MgZn2Sn3O6 (P4mm) was studied in rev-vdW-DF2, where its formation energy equals -1.51 eV per atom.